Computed values

* tetragonal TiSrO3 in I4/mcm, Ru on the Ti site (Ru_Ti), spin-polarized, total moment 1 μB at charge state -1 and 0 μB at charge state -2: HISS (remark: the carrier changes its orbital on the way; depends on the cell's size; may include a distortion of the host itself; from an extrapolated curve; such barriers missed their lab check, and real ones can be far lower) classical activation energy for hole capture at charge -2, from the CC diagram 2.35 eV
* beta-Si3N4, vacancy–O defect pair (V_N–O_N), 3-fold Si-coordinated N site (mean distance 1.73 Å) and 3-fold Si-coordinated N site (mean distance 1.74 Å), total magnetic moment 1 μB for q = -1 and 0 μB for q = -2: hybrid DFT (HSE06) (remark: from an extrapolated curve; such barriers missed their lab check, and real ones can be far lower) electron capture barrier Eb (classical, CCD, initial charge state q = -1) 0.22 eV, classical activation energy for hole capture at charge -2, from the CC diagram 2.39 eV
* ZnGaInO4 in P2/m, vacancy–W defect pair (V_Zn–W_In), cation-ordered model, 6-fold O-coordinated In site, mean neighbour distance 2.19 Å, spin moment 1 μB at charge +2 and 0 μB at charge +1: DFT (r2SCAN) (remark: one charge would lose its carrier to a band; such barriers missed their lab check, and real ones can be far lower) electron capture barrier Eb (classical, CCD, initial charge state q = +2) 1.25 eV, classical activation energy for hole capture at charge +1, from the CC diagram 0.28 eV
* diamond (C), H–Ge defect pair (H_i–Ge_C), μ_tot(q = 0) = 1 μB, μ_tot(q = -1) = 0 μB, q = 0 in a metastable atomic configuration: DFT (r2SCAN) (remark: the pair isn't bound at some charges; such barriers missed their lab check, and real ones can be far lower) electron capture barrier Eb (classical, CCD, initial charge state q = 0) 1.15 eV, electron capture barrier from Marcus theory (initial charge state 0) 1.53 eV
* corundum (Al<sub>2</sub>O<sub>3</sub>), Bi at the Al position, total magnetic moment 0 μB for q = 0 and 1 μB for q = -1: hybrid DFT (HSE06) (remark: such barriers missed their lab check, and real ones can be far lower) electron capture barrier Eb (classical, CCD, initial charge state q = 0) 0.04 eV, electron capture barrier from Marcus theory (initial charge state 0) 0.04 eV
* rutile TiO2, Co on the Ti site (Co_Ti), spin-polarized, total moment 3 μB at charge state +2 and 2 μB at charge state +1: DD-r²SCAN (remark: the same atoms are lower as another defect; one charge is never the lowest (negative U); the carrier changes its orbital on the way; depends on the cell's size; from an extrapolated curve; such barriers missed their lab check, and real ones can be far lower) electron capture barrier Eb (classical, CCD, initial charge state q = +2) 0.86 eV, electron capture barrier from Marcus theory (initial charge state +2) 0.72 eV
* 4H-SiC in P6_3mc, defect pair of a Si vacancy and vanadium on the Si site, at the h site of Si and the k site of Si, spin moment 1 μB in charge state -2 and 0 μB in charge state -3: DFT (r2SCAN) (remark: the spin is unsure; may be a broken-symmetry spin state; such barriers missed their lab check, and real ones can be far lower) electron capture barrier Eb (classical, CCD, initial charge state q = -2) 0.02 eV, electron capture barrier from Marcus theory (initial charge state -2) 0.02 eV
* ZB GaAs, vacancy–As defect pair (V_Ga–As_Ga), spin-polarized, total moment 0 μB at charge state -1 and 1 μB at charge state -2: DD-r²SCAN (remark: such barriers missed their lab check, and real ones can be far lower) electron capture barrier Eb (classical, CCD, initial charge state q = -1) 0.00 eV, electron capture barrier from Marcus theory (initial charge state -1) 0.00 eV, nonradiative hole capture barrier in the Marcus approximation, charge state -2 before capture 1.55 eV
* ZrHfO4 in Pc, Au on the Hf site (Au_Hf), spin-polarized, total moment 1 μB at charge state -2 and 0 μB at charge state -3: DD-r²SCAN (remark: it has rearranged away from the named sites; one vibration describes it poorly; such barriers missed their lab check, and real ones can be far lower) electron capture barrier Eb (classical, CCD, initial charge state q = -2) 0.80 eV, electron capture barrier from Marcus theory (initial charge state -2) 0.15 eV
* β-Ga2O3, vacancy–Sn defect pair (V_O–Sn_Ga), on the 6-fold O-coordinated Ga site (mean Ga–O 2.00 Å) and the 4-fold Ga-coordinated O site (mean O–Ga 2.01 Å), magnetic moment 1 μB in the +2 charge state and 0 μB in the +1 state, metastable configuration for charges +2 and +1: DD-r²SCAN (remark: one charge is never the lowest (negative U); the pair isn't bound at some charges; from an extrapolated curve; such barriers missed their lab check, and real ones can be far lower) electron capture barrier Eb (classical, CCD, initial charge state q = +2) 0.34 eV
* MgO in Fm-3m, C on the O site (C_O), spin-polarized, total moment 0 μB at charge state +4 and 1 μB at charge state +3: hybrid DFT (HSE06) (remark: it has rearranged away from the named sites; one charge is never the lowest (negative U); an unsure charge correction; the carrier changes its orbital on the way; from an extrapolated curve; such barriers missed their lab check, and real ones can be far lower) electron capture barrier Eb (classical, CCD, initial charge state q = +4) 0.00 eV
* wurtzite AlN, nitrogen–aluminum divacancy (V_N–V_Al), spin-polarized, total moment 1 μB at charge state -1 and 0 μB at charge state -2: DFT (r2SCAN) (remark: the carrier changes its orbital on the way; such barriers missed their lab check, and real ones can be far lower) electron capture barrier Eb (classical, CCD, initial charge state q = -1) 0.64 eV, electron capture barrier from Marcus theory (initial charge state -1) 1.13 eV, nonradiative hole capture barrier in the Marcus approximation, charge state -2 before capture 0.38 eV